trigonal barium strontium copper selenide (Ba$_{3}$SrCu$_{2}$Se$_{4}$) (No. 143) was studied in DFT-r2SCAN, where its cell volume per atom equals 30.2 Å3/atom.
Cu4OI2 (C2) was studied in r²SCAN+rVV10, where its cell volume per atom equals 20.6 Å3/atom.